{"formula": "Cl/Al(111) at a coverage of 4.8 atoms/nm²", "case": "recoil ejection of AlCl from the surface, kick along the outward normal to the group fragment of 1 Al and 1 Cl as a whole, which has 3 Al-Cl bonds to the surface and whose Al lies 2.08 Å below the highest atom, 0.83 nm² cell at 0 K, one trajectory after a recoil of 6.75 eV, the departing fragment being the kicked atoms with any ligands that hung on them, less any that have broken away", "xc": "r²SCAN molecular dynamics", "greatest force pulling the departing fragment back [eV/Å]": 5.17, "Δz at F_max for the departing fragment [angstrom]": 1.68}